First-principles data

compound & symmetry & functional & remark & heat of formation [eV/atom] \\
\hline
tetragonal Ba$_2$PbSnO$_6$ & P4/mmm, no. 123 & r²SCAN & doubtful: it includes the strain energy of another functional's geometry & -2.23 \\